Computed values

- Au6ZnSn (C2/m): r2SCAN meta-GGA Au–Zn nearest-neighbor distance 2.65 Å, Au–Sn nearest-neighbor distance 2.92 Å
- Na2U2ZrS6 (C2/m): r2SCAN meta-GGA Zr–S nearest-neighbor distance 2.60 Å, U–S nearest-neighbor distance 2.77 Å, Na–S nearest-neighbor distance 2.88 Å
- LaTi(PO4)2 (C2): r²SCAN+U P–O nearest-neighbor distance 1.52 Å, Ti–O nearest-neighbor distance 1.93 Å, La–O nearest-neighbor distance 2.48 Å
- Y2Pd4Ga3Ge (P-4m2): r2SCAN meta-GGA Pd–Ga nearest-neighbor distance 2.45 Å, Pd–Ge nearest-neighbor distance 2.53 Å, Y–Pd nearest-neighbor distance 3.13 Å
- C11H17CoNO7S2 (C2/c): r²SCAN+rVV10 H–O nearest-neighbor distance 0.99 Å, H–C nearest-neighbor distance 1.08 Å, C–O nearest-neighbor distance 1.25 Å, N–C nearest-neighbor distance 1.33 Å, O–S nearest-neighbor distance 1.53 Å, Co–O nearest-neighbor distance 1.97 Å
- Cs2AgIrF6 (Fm-3m): r2SCAN meta-GGA Ir–F nearest-neighbor distance 2.03 Å, Ag–F nearest-neighbor distance 2.42 Å, Cs–F nearest-neighbor distance 3.15 Å
- CaPt3Si2 (C2/m): r2SCAN meta-GGA smallest silicon–silicon separation d_min 2.35 Å, Pt–Si nearest-neighbor distance 2.39 Å, Ca–Pt nearest-neighbor distance 2.97 Å
- Ca2MgCu3As4 (P-4m2): r2SCAN meta-GGA Cu–As nearest-neighbor distance 2.39 Å, Mg–As nearest-neighbor distance 2.61 Å, Ca–Cu nearest-neighbor distance 3.21 Å
- KAgPd2F8 (P2/m): r2SCAN meta-GGA Pd–F nearest-neighbor distance 1.93 Å, Ag–F nearest-neighbor distance 2.35 Å, K–F nearest-neighbor distance 2.50 Å
- Ti5FeSn3 (Pbcm): r2SCAN meta-GGA Ti–Fe nearest-neighbor distance 2.55 Å, Ti–Sn nearest-neighbor distance 2.76 Å, smallest titanium–titanium separation d_min 2.77 Å
- RaCuTe2O7 (Ama2): r2SCAN meta-GGA Te–O nearest-neighbor distance 1.87 Å, Cu–O nearest-neighbor distance 1.94 Å, Ra–O nearest-neighbor distance 2.82 Å
- Ta8O13(SO4)8 (R-3): r2SCAN meta-GGA S–O nearest-neighbor distance 1.41 Å, Ta–O nearest-neighbor distance 1.88 Å, smallest oxygen–oxygen separation d_min 2.45 Å